Computed values

- hafnium(IV) oxide (HfO$_{2}$) (#29), Sc at the Hf position, charge +1, spin 1, about C1 symmetry, nucleus: O with 3 Hf at 2.03 to 2.23 Å, 2.57 Å from the atom with the most spin: PBEsol on HSE06 geometries (remark: a lower, rearranged state exists; the electron may be partly the host's own) isotropic hyperfine interaction with the oxygen-17 nucleus -4.68 MHz, ¹⁷O anisotropic hfi parameter (A∥ − a)/2 -9.97 MHz, e²qQ/h for ¹⁷O 1.91 MHz, site spin magnetisation (Voronoi-cell integration) 0.130 electrons
- sapphire (aluminum(III) oxide), Zn at the Al position complexed with H in an interstitial position, charge +1, spin 1/2, about C1 symmetry, nucleus: O with 3 Al at 1.89 to 1.98 Å, with the most spin: HSE06 hybrid DFT isotropic hyperfine interaction with the oxygen-17 nucleus -50.6 MHz, ¹⁷O anisotropic hfi parameter (A∥ − a)/2 -113 MHz, e²qQ/h for ¹⁷O -11.9 MHz, η 0.20, site spin magnetisation (Voronoi-cell integration) 0.719 electrons, net s-electron spin within the atom's projector augmented-wave sphere 0.011 electrons